tetragonal BePdSi in P4/nmm was studied in LDA, where its total magnetic moment per atom equals 0.00 μB/atom.
HfTa3Nb4 in Im-3m was studied in r²SCAN, where its total magnetic moment per atom equals 0.00 μB/atom.
trigonal Ge2Hf3N10Sc4 in P-3m1 was studied in r²SCAN, where its total magnetic moment per atom equals 0.00 μB/atom.
Within r²SCAN, Sr4Al7Si16 in P-43n is found to have a total magnetic moment per atom of 0.00 μB/atom.
tetragonal HgLi2Se4Si in I-42m was studied in r²SCAN+rVV10, where its total magnetic moment per atom equals 0.00 μB/atom.
monoclinic MgMoN4W in P2/m was studied in r²SCAN, where its total magnetic moment per atom equals 0.00 μB/atom.
Within r²SCAN, monoclinic O6Si2Sn in C2/c is found to have a total magnetic moment per atom of 0.00 μB/atom.
Hf2Ta4V7 in R-3m was studied in r²SCAN (remark: the magnetic order is undecided), where its total magnetic moment per atom equals 0.03 μB/atom.
Within r²SCAN+rVV10, Ge3W4Te8I6 in P312 is found to have a total magnetic moment per atom of 0.00 μB/atom.
orthorhombic Mg3Rb2Te4 in Ibam was studied in r²SCAN+rVV10, where its total magnetic moment per atom equals 0.00 μB/atom.
Within r²SCAN, orthorhombic RhSe3Sm in Pnma (remark: 4f moments left out) is found to have a total magnetic moment per atom of 0.00 μB/atom.
Within r²SCAN, rhombohedral O8PbPt4Rh3 in R-3m is found to have a total magnetic moment per atom of 0.00 μB/atom.